clean TiN(100) surface, C atom (bonded to 3 H and N; one of 4 alike) of intact adsorbed SiMe2(NMe2)2, adsorbed at an areal density of 0.86/nm²; r²SCAN ΔSCF on r²SCAN+rVV10 geometries (remark: not checked against measurements; the hole is probably overscreened in this small cell); C 1s XPS chemical shift vs. C bonded to 3 H and N in BDMADMS vapor with the adsorbate-free surface's work function added: -1.20 eV; final-state (screening) part of the C 1s shift (relative to C bonded to 3 H and N in gaseous SiMe2(NMe2)2, after adding the adsorbate-free surface's work function): -2.21 eV
gaseous MoO2Cl2(SMe2)⁺, doublet, rearranged, cation of: dichloro(dimethyl sulfide)dioxomolybdenum; ωB97X-D3(BJ); stockholder (Hirshfeld) charge on Mo: 0.86 e; lowest net atomic charge on O from Hirshfeld population analysis: -0.27 e; highest q_Hirshfeld among the O atoms: -0.24 e; lowest net atomic charge on Cl from Hirshfeld population analysis: -0.12 e; highest q_Hirshfeld among the Cl atoms: -0.07 e; Hirshfeld ρs(Mo): 0.80
aqueous Ga–P oxidation reaction between Cl2 and the Ga(OH)2(H2O)–PH2 molecular cluster model of GaP, 3 extra explicit H2O, [etchant] = 1 M, multistep oxidation pathway; ωB97M-V/SMD//B3LYP-D4 (remark: this method missed its lab check; rough, as its top isn't a saddle; the metal has fewer neighbors than in many solids, so may react far more easily than its film; the metal may hold too few waters; ωB97M-V's barriers on metals are below measured ones); in vacuo electronic energy contribution to the free energy of activation at 25 °C: -110.1 kJ/mol; continuum solvation contribution to the Gibbs energy of activation at 25 °C: 57.0 kJ/mol; ZPE correction to the activation free energy at 25 °C: 5.6 kJ/mol; thermal correction to ΔH‡ at 25 °C (ZPE not included): -2.1 kJ/mol; −TΔS‡ at 25 °C: 56.0 kJ/mol
O-site F dopant in amorphous InGaZnO (In/Ga/Zn = 1/3/2), oxygen position formerly bound to gallium (1.82 Å) and zinc (1.99, 2.00, 2.02 Å), electron chemical potential at the CBM, atomic references ½F2 and ½O2; r²SCAN (remark: a learned potential made the glass; not checked against measurements; one site in one model); E^f (q = +1): -0.88 eV; E^f (q = -1): 0.27 eV
an isolated pair of neutral Ag and Tl atoms, lowest electronic state found, spin-unrestricted; scalar-relativistic Hartree-Fock (remark: unlike r2SCAN's); number of unpaired electrons (nα − nβ) at r = 1.8 Å: 2; number of unpaired electrons (nα − nβ) at r = 2 Å: 2
gaseous BH2(NEt2), name: (diethylamino)borane; ωB97M-V//ωB97X-D3(BJ) (remark: not checked against measurements); ionization energy (adiabatic): 8.89 eV
iridium (space group Fm-3m), open step edge parallel to [11-2] between (111) terraces, no reconstruction, monolayer-high, from the (465) vicinal surface with 13.6 Å wide terraces; GGA-PBEsol; E_step(unrelaxed) − E_step(relaxed) per step period: 313 meV; number of extra broken bonds per step period relative to the terraces (3.25 Å cutoff): 4; step-edge repeat length: 4.70 Å; h_step: 2.21 Å
wurtzite AlN (space group P63mc), Au on Al's site, charge +1, 3 unpaired electrons, no free-carrier scattering, 1e20 defects/cm³, averaged over directions; HSE06 (partly with r²SCAN force constants) + T-matrix and Boltzmann transport (remark: the same calculation in r2SCAN missed its lab check on dopants that give free carriers; the defect's scattering is probably a little low; leaves out scattering by the defect's spin or reorientation; from a small supercell, whose images affect the defect strongly); κL (300 K, boundary MFP 20 nm): 28.6 W m-1 K-1; κL (300 K, boundary MFP 100 nm): 58.7 W m-1 K-1; κL (300 K, boundary MFP 1000 nm): 87.3 W m-1 K-1